Computed values

Q: What does r²SCAN+rVV10 give for CO adsorbate on NH2-modified α-cristobalite SiO2(101) (NH2: 4.9 nm⁻²) (coverage 0.61 × 10¹⁴ cm⁻², molecular state) (remark: the surface is metastable, as it has a lower form; at best metastable, as a reacted form is lower in r2SCAN+rVV10)?
A: The adsorbate charge state from Bader charge analysis (net charge, electron gain negative) is -0.01 e and the adsorption-induced vacuum level shift is 0.02 eV.

Task: estimate the HISS + transition-state theory with a kT/h prefactor result for a single O vacancy in the near-interface region of an amorphous Al2O3/(-201)-oriented β-Ga2O3 structure (0.7 Å into the amorphous Al2O3 from interface 2, total charge +2, reaction: H in the O vacancy + H on a nearby anion → the vacancy + H2) (remark: one path at one site in one model; the reactants have a lower arrangement; not checked against measurements).
Answer: log10 kf (kf in s⁻¹, ZPE-corrected) at 125 °C 6.1 and log10 kf (kf in s⁻¹, ZPE-corrected) at 400 °C 9.1

Task: estimate the r²SCAN result for the hydrogen-zirconium pair (H_i–Zr_Sc) in bixbyite Sc2O3 (charge state 0, at the Sc site coordinated by 6 O at 2.08–2.16 Å) (remark: such values missed their lab check).
Answer: initial-state O 1s core-level binding energy shift relative to pristine bulk for an atom 3.2 Å from the defect center (3rd highest value among 3 inequivalent site types at that distance) -0.14 eV, initial-state O 1s core-level binding energy shift relative to the pristine crystal for an atom 3.2 Å from the defect center (2nd highest value among 3 inequivalent site types at that distance) -0.01 eV and initial-state ΔEB(O 1s), defective minus perfect crystal, for a single atom 3.2 Å from the defect centre (highest signed value of 3 site types there) 0.13 eV

Task: estimate the HSE06 result for Al on Si's site next to interstitial F in 4H-SiC (P63mc) (4H polytype, charge -1, spin 1/2, on the hexagonal site of Si, about C1 symmetry, nucleus: C with 3 Si at 1.83 to 1.90 Å, with the most spin) (remark: this charge is never the stable one).
Answer: carbon-13 contact hyperfine coupling 58.1 MHz, anisotropic ¹³C HFC A_aniso (A∥ = A_iso + 2A_aniso) 57.7 MHz, N↑ − N↓ in the atom's Voronoi cell 0.618 electrons, s-projected spin magnetization within the atom's PAW sphere 0.019 electrons and p contribution to the site's PAW-sphere spin magnetisation 0.323 electrons

Task: estimate the r²SCAN+rVV10 result for Al0.75Sc0.25N, layered hexagonal, buckling suppressed by constraint, Hf dopant on 6.25% and compensating V_cation on 2.08% of cation sites (-3% biaxial strain relative to the wurtzite phase's (0001) plane, one Al32Sc12Hf3N48 SQS cell) (remark: not checked against measurements).
Answer: lattice constant a 3.175 Å and unit-cell dimension along the c axis 4.695 Å

Q: What does r²SCAN+rVV10 give for the reaction Al-O + HCl → Al-Cl + H-O of one molecule with one Al-O bond in amorphous-phase Zr2Al2O7 (at one 1.83 Å bond picked for a low product, with the attacked Al bonded to 5 O, and the leaving O to 2 Al and 1 Zr at angles of 111° and 127° to the bond, in the product) (remark: a learned potential made the glass; other bonds change too; the molecule splits at another bond first; the attacked bond doesn't fully break)?
A: The Al–O distance (attacked atom to leaving atom) is 1.95 Å, the d(Al–Cl) between the attacked atom and the Cl from the molecule is 2.55 Å, the separation of the migrating hydrogen from the molecule-derived chlorine is 2.35 Å and the distance of the transferred hydrogen atom from the leaving oxygen atom is 1.01 Å.

Task: estimate the r²SCAN result for lead replacing germanium at the Shockley partial of 90° character in cubic Ge (Fd-3m) (Burgers vector 1/6⟨112⟩, line along ⟨110⟩, glide plane (111), core structure: glide set, with the double-period reconstruction, one defect per 16.1 Å of line) (remark: this method missed its lab check in Si).
Answer: Eb to the dislocation (Eb > 0 attractive), EF − E_VBM = 0.02 eV 0.51 eV and Eb to the dislocation (Eb > 0 attractive), EF − E_VBM = 0.24 eV 0.51 eV

Q: What does TASK on r²SCAN geometries give for AlSb (F-43m) with Si on 6.25% of the Al sites (1.1×10²¹ cm⁻³) (periodic array of neutral dopants, at the undoped r2SCAN+rVV10 lattice, no spin-orbit coupling) (remark: not checked against measurements)?
A: The calculated intrinsic band gap of the host material is 2.083 eV.

Task: estimate the LAK on r²SCAN geometries result for an O atom (bonded to 2 Ga and 1 Zn; 3.16 Å from the defect) at interstitial H (charge -1; as a hydroxyl; nearest metals Zn at 2.5 Å, Zn at 2.6 Å, Zn at 3.0 Å, Ga at 3.0 Å and Zn at 3.2 Å) in amorphous gallium-zinc oxide (1:1 Ga:Zn) (remark: such values missed their lab check; a learned potential made the glass; metals trap two of the electrons).
Answer: oxygen-17 quadrupolar coupling C_Q 5.60 MHz

Task: estimate the DD-RSH-CAM result for a germanium-for-aluminum substitution in cubic InAl3P4 (P-43m) (alloy with ordered site occupancies) (remark: a lower state may be missing; this method missed its lab check).
Answer: transition level ε(0/+1) measured from the VBM 2.21 eV and transition level ε(0/+1) measured down from the CBM 0.34 eV

Task: estimate the r²SCAN-D4/SMD//B3LYP-D4 result for the cleavage of the Si–O bond in the Al silicate model cluster Si(OH)3-OAl(OH)2(H2O) by aqueous H3PO4 (3 added explicit waters, c(etchant) = 1 mol/L, along the associative path) (remark: this method missed its lab check; the metal has fewer neighbors than in many solids, so may react far more easily than its film; the metal may hold too few waters; forms with a further bridge, which can be much lower, were left out).
Answer: Gibbs free energy barrier at 25 °C (largest rise from the reactants or any preceding minimum) 66.2 kJ/mol and per-bond log10 TST rate (rate in s⁻¹) for 1 M etchant at T = 25 °C 1.2

Q: What does r²SCAN+rVV10 give for the etch step SF4(g) → 2 F (each on 2 Zr) + SF2 (on 1 O), with the surface's Zr-O parted (SF4 breaking its S-F bond) on pristine monoclinic ZrO2(001) (A = 1.07 nm² per surface cell) (remark: the surface is metastable, as it has a lower form)?
A: The zero-point correction to ΔEr, infinitely separated reactants to product is 0.04 eV.

Task: estimate the rev-vdW-DF2//r²SCAN+rVV10 result for the reaction Hf* + 4 F* + 2 H2(g) → Hf vacancy + HfH2F2(g) + 2 HF(g) at a top Hf atom (originally bonded to 6 F; already out on the surface, 6.3 Å from its lattice site) on fluorinated m-HfO2(-111) with 18.3 F/nm² (after surface restructuring, in a cell of 1.31 nm²) (remark: r2SCAN+rVV10 missed its lab check on which materials etch; the surface has many rebuilt forms, and lower ones may exist; the surface is metastable, as it has a lower form).
Answer: ΔE_rxn per atom removed (overall reaction) 6.39 eV

Task: estimate the r²SCAN result for the vacancy-beryllium pair (V_Sb–Be_Ga) in zinc-blende GaSb (charge state +2, C_3v symmetry).
Answer: Be–Sb separation averaged over 3 neighbours of the defect's beryllium atom (64-site supercell, single-k-point sampling) 2.415 Å and net spin magnetic moment 0 μB

Task: estimate the HSE06 ΔSCF on r²SCAN+rVV10 geometries result for a C atom (in C4H12NSi; bonded to 3 H and N; 2.5 Å above the adsorbate-free surface's top heavy atom) of reacted SiMe2(NMe2)2 (split into C4H12NSi (on Ga and O) and C2H6N (on Ga)) on bare (010) β-Ga2O3 (adsorbate coverage of 0.73 per nm²) (remark: its lab check passed, but had no case like this; the surface is metastable, as it has a lower form; other products may be lower).
Answer: BE(C 1s) relative to E_vac of the surface prior to adsorption (single-line experimental calibration) 292.13 eV

Q: What does r²SCAN+rVV10 give for the band of the symmetric N-H stretch of hydrogen-bonded NH2 bonded to Si (mixed with the N-H stretch of weakly hydrogen-bonded NH bonded to two Si; one mode per cell) at the reacting site after the step N-H* + N-Hf(NH2)3* → (N)2Hf(NH2)2* + NH3 (earlier: HfCl4 binds at N-H and loses Cl as HCl, then NH3 replaces the grafted group's Cl with NH2, releasing HCl (three times)) on β-Si3N4(0001) with 6.0 NH2 and 6.0 NH per nm² (1.5 nm² cell) (remark: such values missed their lab check in r2SCAN+rVV10; the product may have lower forms)?
A: The harmonic frequency is 3426 cm-1.

Task: estimate the r²SCAN result for an In atom (with a share of the trapped electrons; neighbours O at 2.11, 2.25, 2.31 and 2.43 Å; nearest metal In at 2.78 Å; 1.88 Å from the defect) at an O vacancy (charge 0; the missing O was bonded to 3 In; nearest metals In at 1.9 Å, In at 2.0 Å, In at 2.5 Å, Zn at 3.0 Å and Zn at 3.1 Å) in amorphous indium-zinc oxide (2:1 In:Zn) (remark: not checked against measurements; a learned potential made the glass; with the core hole its sign may differ).
Answer: initial-state In 1s core-level binding energy shift relative to the In average in the defect-free film 0.62 eV and In 1s binding energy shift without final-state effects, relative to the same atom in the absence of the defect 0.31 eV

Q: What does HSE06 give for interstitial H in amorphous In-Ti oxide (In:Ti = 5:1) (155-atom sample no. 3, Fermi level at the conduction band minimum, against ½H2) (remark: a learned potential made the glass; the activation energy is too high, to judge by measurements on In-Ga-Zn oxides)?
A: The sum of the lowest formation energy and the long-range migration barrier, charge +1 is 0.31 eV.

Q: What does PBEsol on HSE06 geometries give for a ruthenium-for-aluminum substitution in wurtzite AlN (P6_3mc) (charge -1, spin 1, about C3v symmetry, nucleus: Al with 4 N at 1.85 to 1.92 Å, 2.92 Å from the atom with the most spin, mean of 3 alike) (remark: the ground state is unsure; the sign means little, as η is near 1)?
A: The ²⁷Al CQ is -1.98 MHz.

Task: estimate the r²SCAN on r²SCAN+rVV10 geometries result for a C atom (bonded to 3 H and N; one of 3 alike) of intact adsorbed AlH3(NMe3) on adsorbate-free Cu(111) (adsorbate coverage of 1.14 per nm²) (remark: at best metastable, as a reacted form is lower; the hole is probably overscreened in this small cell; a charge-transfer final state, so the main line may lie higher).
Answer: Bader atomic charge q(C) in the core-hole final state, hole charge counted -0.82 e and ΔN_Bader of the adsorbate (core-hole state minus ground state, overestimates charge transfer) 0.68

Q: What does r²SCAN give for iron diffusion via vacancies in hexagonal Pd2Si (P-62m) (at a Pd lattice site with a paired Pd vacancy, rich limits bounded by the pure elements or by spontaneously forming vacancies, no competing compounds included) (remark: this method missed its lab check; a lower path may be missing; diffusion in real samples may be far faster)?
A: The Q with thermal equilibrium vacancies (Pd-rich limit) is 2.48 eV and the Q with thermal equilibrium vacancies (Si-rich limit) is 1.44 eV.

Task: estimate the r²SCAN result for the hydrogen-niobium pair (H_i–Nb_Mo) in 2H-MoS2 (P6_3/mmc) (2H, expt. lattice, 0 charge state) (remark: such values missed their lab check, which had only other elements).
Answer: initial-state chemical shift of the sulfur 2p binding energy for one atom 0.9 Å from the centre of the defect, referenced to the perfect lattice 1.22 eV, ΔEB(S 2p) relative to the perfect crystal (initial state, mean of 2 atoms 2.5 Å from the defect centre) -0.30 eV, initial-state chemical shift of the sulfur 2p binding energy for one atom 3.1 Å from the centre of the defect, referenced to the perfect lattice -0.24 eV, initial-state chemical shift of the sulfur 2p binding energy for one atom 3.4 Å from the centre of the defect, referenced to the perfect lattice 0.07 eV, ΔEB(Mo 3d) relative to the perfect crystal (initial state, mean of 2 atoms 3.6 Å from the defect centre) -0.14 eV and mean S 2p BE shift vs. defect-free bulk in the initial-state approximation (2 atoms 3.9 Å from the defect centre, lower-valued of 2 groups at this distance) -0.33 eV

Q: What does r²SCAN give for an iridium-for-silicon substitution in orthorhombic TiSi2 (Fddd) (remark: not checked against measurements)?
A: The heat of solution of iridium (references: bulk Ir and bulk Si) is 0.88 eV.

Q: What does DD-r²SCAN give for the nitrogen-titanium pair (N_i–Ti_Hf) in monoclinic HfO2 (P2_1/c) (net magnetization 0 μB (q = -1), 1 μB (q = -2), metastable geometry for q = -2) (remark: one charge is never the lowest (negative U); the host also self-traps holes; such values missed their lab check)?
A: The vertical emission energy for radiative hole capture at charge state -2 is 3.39 eV and the E_opt (vertical), hole photoionization to the valence band from charge -1 is 5.60 eV.